Simulation summary

Formula & Symmetry & Method & Fractional change in magnetic moment per fractional change in volume & Bulk modulus (K) [GPa] \\
\hline
Zr-Ti-Zn-Al compound ZrTiZnAl & P4mm & DFT (r2SCAN) & 1.05 & 110 \\